gas-phase dissociation CF3COMe → CH3C(O)CF2 + F, parent molecule: 1,1,1-trifluoroacetone by r2SCAN-D4//ωB97X-D3(BJ) (remark: not checked against measurements) => bond dissociation energy (BDE) at 0 K 4.72 eV
outward diffusion of H at the Si-terminated tetragonal WSi2(112) surface, the most weakly bound atom of an adsorbed layer of 9.7 H atoms/nm² (8 per cell), with the others left on the surface, from its most stable site up to 2.15 Å deep to that on the surface by rev-vdW-DF2 (remark: not checked against measurements) => overall activation energy (no ZPE) 0.44 eV, ZPE correction to the activation energy -0.02 eV, attempt frequency ν0 (T = 300 °C) 9.3e+12 s⁻¹
dissociation of adsorbed N2H4 into adsorbed NH2NH and H on F-precovered Ir(111) (13.6 F atoms per nm²), 1.03 nm² surface supercell by harmonic transition-state theory on optB88-vdW//rev-vdW-DF2 (remark: the same calculation in rev-vdW-DF2 missed its lab check on clean surfaces' barriers; any barrier to entering the layer is left out) => log10 of the unblocked reaction probability per gas-surface encounter at 300 °C (no blocking by the layer) 0.0
clean (0001) surface of ruthenium, O atom (in O2Ru; bonded to Ru) of reacted RuO4 (split into O2Ru (on Ru) and 2 × O (on Ru)), surface coverage 0.99 nm⁻² by PBEsol ΔSCF on r2SCAN+rVV10 geometries (remark: not checked against measurements; other products may be lower) => O 1s binding energy shift relative to O bonded to Ru in gas-phase RuO4 (work function of the adsorbate-free surface added) -4.75 eV
diamond cubic Si (Fd-3m), interstitial Fe next to interstitial H, charge +1, spin 1, about Cs symmetry, nucleus: Si with 4 Si at 2.34 to 2.53 Å and 1 Fe at 2.35 Å, 2.35 Å from the atom with the most spin by PBEsol on HSE06 geometries (remark: rough, as it's sensitive to the k-mesh; the isotropic part lacks core polarization) => isotropic hyperfine constant a(²⁹Si) 8.74 MHz, anisotropic part b of the silicon-29 hyperfine interaction (where A∥ = a + 2b) -1.67 MHz
Li2MgIn intermetallic (Fm-3m, #225) by DFT (r2SCAN) (remark: not checked against measurements) => AFS (sum of spin-up and spin-down) 26.3 Å⁻², average Fermi velocity 10.8 ×10⁵ m/s, Fermi-level DOS per atom 0.287 states/(eV atom)
bare TiN(100), reaction [C4H9O3P]H* + RuO4 → [C4H9O3P]ORuO2(OH)* at a full inhibitor layer of butylphosphonic acid (bound by BuPO3H2 → PC4H10O3* + ½ H2; 5.6 per nm²), 1.78 nm² cell, gas at 10 Pa by transition-state theory on r2SCAN+rVV10 (remark: not checked against measurements; an unconfirmed saddle; its electronic state is in doubt; the adsorbed precursor is ionized, so this holds only at about one per cell; with estimated vibrations) => Arrhenius activation energy Ea with the adsorbed state as initial state, T = 250 °C 1.36 eV, log10 A (s⁻¹), reaction from the adsorbed state, 250 °C 10.8, log10 of the surface reaction rate constant relative to the adsorbed state, k in s⁻¹, T = 250 °C -2.3
monoclinic HfO2 (P2_1/c, #14), Hf-site Na (Na_Hf), net spin moment: 0 μB for charge -1, 1 μB for charge -2 by DFT (r2SCAN) (remark: one charge is never the lowest (negative U)) => total mass-weighted distortion ΔQ (-1/-2) 7.09 amu^½ Å, ΔR_max between charge states -1 and -2 1.50 Å
InGaZnO4 (amorphous, low density, 4.75 g/cm³), O vacancy (charge +1; the missing O was bonded to 2 Ga and 1 Zn; nearest metals Ga at 1.7 Å, Ga at 1.9 Å, Zn at 2.3 Å, Ga at 3.6 Å and In at 3.8 Å) by LAK on r2SCAN geometries (remark: not checked against measurements; a learned potential made the glass; this form is never the stable one in HSE06) => square root of the second central moment of the full EPR spectrum due to In, Ga and H hyperfine interactions 51.2 mT, rms width of the whole ESR spectrum from In, Ga and H hyperfine coupling with the dominant nucleus omitted 31.0 mT, participation ratio P of the spin distribution (~170-atom cell, whole cell = 1) 0.058
the reaction Hf(CH3NCH2)(N(CH3)2)* → Hf(N(CH3)2)* + CH3NCH2* on Si-terminated HfSi(210) (axes b < c < a) by harmonic transition-state theory on RPBE//rev-vdW-DF2 => log10(kf/s⁻¹) at 200 °C -3.0, log10(kf/s⁻¹) at 300 °C -0.3, log10(kf/s⁻¹) at 400 °C 1.7, log10(k_rev/s⁻¹) at 300 °C, per site at unit coverages 13.1
model native oxide of Mo: a-MoO3, 4.1 OH nm⁻², reaction OH* + Hacac → acac* + H2O (Hacac = acetylacetone (enol)), 1.46 nm² surface unit cell by r2SCAN+rVV10 (remark: one patch of a glass that a learned potential made) => transition-state Bader charge of the reacting Mo atom 2.77 e, transition-state Bader charge of the reacting H atom 0.66 e
amorphous In-Ga-Zn oxide (In:Ga:Zn = 2:1:3), O atom (bonded to 3 In and 1 Zn at 2.06 to 2.43 Å), defect-free, quenched sample 1 by LAK on r2SCAN geometries (remark: such values missed their lab check; a learned potential made the glass) => electric quadrupole coupling constant C_Q of the O-17 nucleus 4.93 MHz